With r2SCAN, we obtain for a (111) slab of Rh2VIn (space group Fm-3m) a surface energy σ of 1.9 J m-2.

Calculations on the (10-11) surface of Mo2C (space group P-31m) with r2SCAN yield a surface energy σ of 2.8 J m-2.